First-principles data

PET-OMat-S (machine-learned potential) predicts that InGa3Sb4 (R3m) has a formation energy of -0.12 eV/atom.
GGA-PBE gives orthorhombic Ti8Co7Al15 (Imm2, No. 44) a formation energy of -0.55 eV/atom.